Calculations on H2O2 adsorbed on O-precovered Mo(110) with 10.7 O atoms per nm² (1.12 nm² surface supercell) with rev-vdW-DF2 (remark: an adsorbed state may be short-lived; the layer has a lower arrangement that the search missed) yield a sum of net atomic Bader charges over the adsorbate of 0.03 e, a work-function difference between the surface with and without the adsorbate of -0.57 eV and a largest harmonic frequency of the adsorbed species of 3517 cm^-1.
With transition-state theory on ωB97M-V//r2SCAN+rVV10, we obtain for the ligand transfer O* + Hacac → O-H* + acac*, which hands acac to a top Sc atom (originally bonded to 5 O) on clean bixbyite Sc2O3(111) (surface unit cell of 1.67 nm²) (remark: not checked against measurements; a lower path may exist) a log10(k/s⁻¹) from the adsorbed state at 150 °C of 11.5, a log10(k/s⁻¹) from the adsorbed state at 250 °C of 11.7 and a log10(k/s⁻¹) from the adsorbed state at 350 °C of 12.0.
With PBEsol on rescaled r2SCAN geometries, we obtain for a freestanding [100]-oriented nanowire, 0.61 nm in diameter, of TaN (tantalum nitride) (Fm-3m, No. 225) (12-atom Ta6N6 repeat unit) (remark: partly reconstructed from the ideal cut) a DOS at E_F of 0.417 states/(eV atom).
With DD-PBE0 on r2SCAN geometries, we obtain for interstitial Ni in amorphous GeS2 (charge state q = +2, electron chemical potential at midgap, average over the cells' most stable sites) (remark: not checked against measurements; a learned potential made the glass; the guest binds to a flaw of the glass in some cells) a solution energy relative to an isolated Ni atom of -2.39 eV.
Calculations on an O atom (bonded to 2 Ga and 1 Zn; 2.56 Å from the defect) at an O vacancy with one H 2.2 Å away (charge -1; as H on metal; the missing O was bonded to 2 Ga and 1 Zn; the metals nearest to the vacant site are Ga at 1.6 Å, Ga at 1.7 Å, Zn at 2.4 Å, Ga at 3.0 Å and Ga at 3.1 Å) in amorphous Ga-Zn-O with Ga:Zn = 5:1 with DFT-r2SCAN (remark: such values missed their lab check; a learned potential made the glass; metals trap two of the electrons; the sign means little, as η is near 1) yield a ¹⁷O quadrupolar coupling constant C_Q of 4.03 MHz and an electric-field-gradient (EFG) asymmetry η of 0.99.
Calculations on Pca2₁ HfO2 with 6.25% Sr on cation sites, compensated by vacancies on 3.12% of O sites (ε = -2% (biaxial), (111) film, Hf30Sr2O62 SQS supercell, uniform P reversal, oxygen moving across the cation planes via a Pbcm structure) with r2SCAN+rVV10 yield a volume per cation at the transition state of 32.56 Å^3 and a calculated band gap (at the transition state) of 3.98 eV.
Calculations on an F atom (bonded to Ge; one of 4 alike) of gaseous germanium tetrafluoride (GeF4) (single molecule in vacuum) with all-electron r2SCAN ΔSCF on r2SCAN+rVV10 geometries yield a F 1s binding energy shift relative to F bonded to H in gas-phase HF of -0.45 eV.
With HSE06 + one-dimensional multiphonon theory, we obtain for the boron–silicon complex (B(Si)–Si(i)) in diamond cubic silicon (net magnetization 0 μB (q = +1), 1 μB (q = 0)) (remark: one charge is never the lowest (negative U); the carrier changes its orbital on the way; from an extrapolated curve; other routes probably dominate; such values missed their lab check badly, and real capture can be far faster) a direct non-radiative multiphonon capture cross-section for electrons at 300 K, defect initially in charge state +1 of 8.3e-16 cm², a direct non-radiative multiphonon capture cross-section for electrons at 150 K, defect initially in charge state +1 of 9.7e-18 cm², a direct non-radiative multiphonon capture cross-section for electrons at 450 K, defect initially in charge state +1 of 3.1e-15 cm², a nonradiative electron capture coefficient at 300 K, direct multiphonon emission, for a center initially in charge state +1 of 1.7e-08 cm³/s and an activation energy of the electron capture cross-section near 300 K, charge state +1 of 0.11 eV.
With DFT-r2SCAN, we obtain for C on O's site next to C on O's site in HfO2 (Pca21) (charge +4, at a 4-fold site of O, C1 symmetry, local vibrational mode: the 2nd highest of 4) (remark: its lab check passed, but had no case like this) a Δω_harm (¹²C→¹³C at both defect C atoms) of -32.3 cm^-1.
With r2SCAN molecular dynamics, we obtain for one impact of a neutral 25 eV Ar atom on bare anatase TiO2(101) (normal incidence (θ = 0°), target point 0.1 Å from the highest Ti atom, passing 1.58 Å from O at top level and 0.10 Å from Ti 0.9 Å beneath the top, slab held at 0 K, depth below the uppermost host atom (negative values above it)) (remark: one trajectory, not a mean) a net potential-energy increase ΔE_p after 45.8 fs of 9.13 eV, a net potential-energy increase ΔE_p after 62.7 fs of 9.63 eV, a net potential-energy increase ΔE_p after 79.3 fs of 12.41 eV, a net potential-energy increase ΔE_p after 96 fs of 14.37 eV, a net potential-energy increase ΔE_p after 114.4 fs of 14.11 eV and a net potential-energy increase ΔE_p after 157.3 fs of 12.11 eV.
With DD-RSH-CAM, we obtain for Be on Si's site in ZrSiO4 (I41/amd) a minimum Be–O interatomic distance in charge state +2 of 1.43 angstrom, a magnitude of the Be displacement from its lattice site for defect charge +2 of 0.44 angstrom, a minimum Be–O interatomic distance in charge state +1 of 1.53 angstrom, a magnitude of the Be displacement from its lattice site for defect charge +1 of 0.18 angstrom, a minimum Be–O interatomic distance in charge state 0 of 1.58 angstrom and a magnitude of the Be displacement from its lattice site for defect charge 0 of 0.22 angstrom.
Calculations on the mean spectrum of 8 random O atoms in amorphous Ga-Zn-O with Ga:Zn = 2:1 (defect-free quenched configuration #8, spectral broadening 1 eV, measured ZnO peak used as the energy calibration standard) with LAK with a full core hole on r2SCAN geometries (remark: such values missed their lab check; a learned potential made the glass) yield an E_onset (O K-edge, σ = 0.25 Mb) of 532.51 eV, an O K-edge XAS centroid (528–548 eV) of 538.71 eV and a photon energy hν of the single maximum in the O K-edge photoabsorption cross-section of 534.9 eV.
Calculations on a C atom (bonded to 2 H, C and Al; C-C 1.54 Å, C-Al 1.95 Å) of intact adsorbed AlEt2Cl on SiO2(101) (α-cristobalite, single SiOH: 4.9 nm⁻²) (θ = 0.61 nm⁻²) with HSE06 ΔSCF on r2SCAN+rVV10 geometries (remark: its lab check passed, but had no case like this) yield a C 1s BE (vs. E_vac of the adsorbate-free surface, one-point calibration to experiment) of 288.73 eV.
With r2SCAN ΔSCF, we obtain for an O atom (neighbours In at 2.00 Å (which has 4 O), In at 2.08 Å (6 O), In at 2.14 Å (4 O); 3.24 Å from the defect) at an O vacancy holding one H (charge -1; as H on metal; the missing O was bonded to 3 In and 1 Zn; nearest metals Zn at 1.7 Å, In at 1.9 Å, In at 2.0 Å, In at 2.4 Å and Ga at 3.7 Å) in amorphous oxide with a metal composition of In:Ga:Zn = 2:1:1 (remark: not checked against measurements; a learned potential made the glass; it may ionize in a larger cell; metals trap two of the electrons, and in HSE06 such forms are almost never as stable as charge +1; without the cell's charged background, about 0.2 eV higher per unit of positive charge) an O 1s core-level binding energy shift relative to the O average in the defect-free film of -0.98 eV.
With r2SCAN+rVV10, we obtain for the band of the C-O stretch of O bonded to C and Ru (mixed with the C-C stretch of CH bonded to two C and Ru; the lower in wavenumber of 2 such; one mode per cell) at the reacting site after the step Cu(acac)2 → Cu(acac)* + acac* on pristine Ru(0001) (1.0 nm² supercell) (remark: such values missed their lab check in r2SCAN+rVV10; the product may have lower forms) a ν̃_harm of 1292 cm^-1 and a vibrational wavenumber in the harmonic approximation with hydrogen exchanged for deuterium of 1287 cm^-1.
With transition-state theory on r2SCAN+rVV10, we obtain for the reaction GeH3SiH3(g) → GeH2SiH3* + H* (dissociative adsorption) at the two atoms of one dimer (bare Ge and bare Ge) on clean Ge(001) 2×1 (surface cell area 2.56 nm²) (remark: this method missed its lab check on barriers) a log10 of the number of barrier crossings per second per free site from the gas at 1 Torr, 300 °C of 1.4, a log10 of the number of barrier crossings per second per free site from the gas at 1 Torr, 400 °C of 1.4, a log10 of the number of barrier crossings per second per free site from the gas at 1 Torr, 500 °C of 1.4, a log10(k/s⁻¹) from the adsorbed state at 300 °C of 7.7, a log10(k/s⁻¹) from the adsorbed state at 400 °C of 8.4 and a log10(k/s⁻¹) from the adsorbed state at 500 °C of 8.9.
With DFT-PBEsol, we obtain for an Al atom replacing W at the coincident-lattice interface between tetragonal WSi2(110) and the Si-terminated (111) face of 3C-SiC (areal solute density 1/0.71 nm⁻², commensurate 4:9 surface cells, θ = 0.2°, ε(SiC) = -1.7%, -2.5%) (remark: the same calculation in r2SCAN missed its lab check; an idealized interface, with no sites tried inside the SiC; includes a transfer of charge that parted faces wouldn't have) a ΔW_sep per solute atom (Rice-Wang), solute on the SiC fracture surface, negative for embrittlement of -1.82 eV.
Calculations on the transition state of the gas-phase protolysis Rh(Me-amd)(CO)2 + CH3SH → Rh(CH3S)(CO)2 + HMe-amd (singlet path; HMe-amd: N,N'-dimethylacetamidine, Me-amd: N,N'-dimethylacetamidinate) with ωB97X-D3(BJ) yield a H-N distance (forming bond) of 2.62 angstrom and a Mayer bond order of the incipient H···N bond of 0.00.
Calculations on an N atom (bonded to 2 C and Hf, and to Ir of the surface; one of 2 alike) of intact adsorbed HfCp(NMe2)3 on bare Ir(111) surface (θ = 0.98 nm⁻²) with RPBE ΔSCF on r2SCAN+rVV10 geometries (remark: not checked against measurements; partly dissociated, with a bond stretched by over 18%) yield a core-level N 1s binding-energy shift (relative to N bonded to 2 C and Hf in gaseous HfCp(NMe2)3, a mean over 3 such atoms, after adding the adsorbate-free surface's work function) of 0.79 eV.
Calculations on the breaking of the Si-N bond of Si(SiH3)3-NHSiH3 by H3PO4 in water (silicon-rich nitride cluster model) (with 3 extra water molecules treated explicitly, 1 mol L⁻¹ etchant, direct pathway involving no adduct) with ωB97M-V/C-PCM//B3LYP-D4 (remark: this method missed its lab check; no saddle was found, so a constrained structure stands in for it) yield a transition-state free energy relative to infinitely separated reactants at 25 °C (Si–O bond forms as Si–N bond breaks) of 74.4 kJ mol⁻¹.
Calculations on Ca on Ga's site next to a vacancy of O in beta-Ga2O3 (C2/m) (charge +3, spin 1, on the Ga site with 4 O at a mean 1.84 Å and the O site with 3 Ga at a mean 1.91 Å, about C1 symmetry, nucleus: Ga with 4 O at 1.83 to 1.85 Å, 3.32 Å from the atom with the most spin) with r2SCAN on HSE06 geometries (remark: the isotropic part lacks core polarization; in a test radical the isotropic part was over 25% off the all-electron value) yield an isotropic hyperfine parameter a(⁶⁹Ga) of -21.6 MHz and a ⁶⁹Ga anisotropic hyperfine parameter b (A∥ = a + 2b) of 0.53 MHz.
With rev-vdW-DF2, we obtain for Si3H8* dissociation to SiH3SiH2SiH2* + H* on the (10-12) face of Si-terminated TaSi2 carrying 3.9 N(CH3)2 per nm² (1.53 nm² surface supercell) (remark: this method missed its lab check on clean surfaces' barriers; the surface itself rearranges; the layer rearranges into a higher form than its reference, and a lower one may exist; any barrier to entering the layer is left out) a saddle-point energy with respect to the gaseous reactant of 0.00 eV.
Calculations on Co on B's site in BN (F-43m) (neutral, 2 unpaired electrons) with PBEsol (partly with r2SCAN force constants) + T-matrix and Boltzmann transport (remark: the same calculation in r2SCAN missed its lab check; leaves out scattering by the defect's spin or reorientation; rough, as its electronic state depends on the k-points; the force constants are rough; sensitive to a small gap between the defect's levels) yield a κ_ph (T = 300 K, n_def = 1 × 10¹⁷ cm⁻³) of 864 W/mK, a lattice thermal conductivity κ_L (300 K, 1e18 defects/cm³) of 829 W/mK, a κ_lat(300 K) at a defect concentration of 1×10¹⁹ cm⁻³ of 660 W/mK and a κ_latt(300 K) at a defect concentration of 1×10²⁰ cm⁻³ of 315 W/mK.
Calculations on polar orthorhombic (Pca2_1) HfO2, Gd on 12.5% of cation sites, Si on 6.25% of cation sites, compensating O vacancies on 3.12% of O sites (0 GPa, one Hf26Gd4Si2O62 quasirandom supercell, spatially uniform +P to −P switching, cross-plane oxygen motion through Pbcm) with DFT (LDA) (remark: the same calculation in r2SCAN+rVV10 missed its lab check; the polar phase is strongly distorted; real films switch at far lower fields) yield a theoretical intrinsic coercivity from the steepest slope of the polarization-reversal path, forward of 22.8 MV/cm and an intrinsic coercive field from the maximum slope of the switching path, backward of 31.3 MV/cm.
With DFT-r2SCAN, we obtain for the V_Rh–I complex in RhAl (rhodium aluminide) (Pm-3m, No. 221) (I with 8 Al and 6 Rh neighbors) a ħω_min of the three I normal modes (frozen host) of 17 meV, a second-lowest of the three local vibrational mode energies of I (host atoms fixed) of 17 meV and a highest I vibrational frequency ħω in the rigid-lattice approximation of 17 meV.
Calculations on an MFM capacitor at V = 0 (film: Pca21 Hf0.5Zr0.5O2 (001), both electrodes: TaN (111) with Ta termination) (8 cation planes thick, ordered alloy, rock-salt TaN strained to fit the film, abrupt single-domain model, polarization counted from cubic fluorite, with 1/2 H added for each outermost cation at its top interface, at the top electrode) with LDA on r2SCAN+rVV10 geometries (remark: the same calculation in r2SCAN+rVV10 missed its lab check; an electrode reconstructed; includes any change in the interface's bonding) yield a ferroelectric modulation of the electron barrier height (polarisation away from minus towards the electrode) of -0.12 eV.
With r2SCAN+rVV10 on r2SCAN geometries, we obtain for decohesion at a (111) layer of interstitial helium atoms in Rh (rhodium metal) (Fm-3m, No. 225) (helium sheet concentration 4.0/nm², equivalent to 1 in every 4 primitive planar cells, neutral supercell, split at an interlayer distance of 2.19 Å) (remark: not checked against measurements; r2SCAN probably overstates the clean faces' magnetism) a change in unrelaxed cleavage energy per He atom with respect to the pristine crystal of -3.43 eV, a rigid-block cohesive strength estimated at the separation of maximum traction in r2SCAN of 19.4 GPa and a relative change in maximum cleavage stress with respect to the pristine crystal, estimated at the separation where the r²SCAN traction peaks of -47.7 %.
With PBEsol + Landauer transport, we obtain for O at the Σ5 (001) twist grain boundary in fcc Al (interstitial, 1.25 solute atoms per nm²) (remark: the same calculation in r2SCAN missed its lab check on pure metals' clean boundaries; the solute changed the boundary's structure; may not be converged) an additional specific resistance due to the solute of 0.056 fΩ m², an AR of 0.278 fΩ m², an electron reflection coefficient R (mean) of 30.0 % and a G/A (Landauer) of 1.078 ×10¹⁵ S/m².
With DFT-r2SCAN, we obtain for the V_Zr–S complex in ZrN (zirconium nitride) (Fm-3m, No. 225) (S coordinated by 1 N, vacancy formation energy included, S from H2S releasing H2, removed Zr referenced to elemental Zr) (remark: not checked against measurements) a dissolution energy neglecting zero-point vibrations of 5.98 eV and a dissolution energy including zero-point vibrational energy of 5.90 eV.
With HSE06-D3(BJ)//r2SCAN+rVV10, we obtain for the reaction N-Ta(NMe2)4* + N2H4 → N-Ta(NMe2)3(NHNH2)* + HNMe2 (co-reactant's ligand exchange; following N-H* + Ta(NMe2)5 → N-Ta(NMe2)4* + HNMe2; the grafted Ta is bonded to one NH of the surface) on β-Si3N4(0001) slab with 6.0 NH2 and 6.0 NH surface sites per nm² (1.50 nm² surface cell) a calculated pre-reaction bandgap of the thin slab with surface states included of 4.13 eV, a vacuum-referenced highest occupied level of the unreacted slab of -4.94 eV, an E_LUMO − E_vac of the slab before reaction of -0.81 eV, a calculated HOMO–LUMO gap of the thin slab at the TS (including surface states) of 3.78 eV, a calculated post-reaction bandgap of the thin slab with surface states included and any volatile product desorbed of 3.89 eV and a highest occupied level of the slab relative to the vacuum level after the reaction and removal of any gaseous product of -4.61 eV.
With HSE06//r2SCAN+rVV10, we obtain for the reaction N(surface) + 3/2 Br2(g) → 3 Br(surface) + 1/2 N2(g) on initially bare GaN(10-10), after replacing 1.0 N per nm² by 3 Br each (0.99 nm² cell) (remark: not checked against measurements) a cumulative average reaction energy up to this coverage, starting from zero of -4.78 eV.
Calculations on N on C's site next to interstitial N in 4H-SiC (P63mc) (4H polytype, charge +1, Cs symmetry, atom: the defect's N nearest to C, with 1 C and 2 Si as neighbours) with DFT-r2SCAN yield a highest local vibrational mode (LVM) frequency with only this atom allowed to move of 968 cm^-1, a single-atom vibrational frequency along the axis of intermediate stiffness with all other atoms frozen of 961 cm^-1 and an Einstein wavenumber along the softest principal axis (all other atoms fixed) of 339 cm^-1.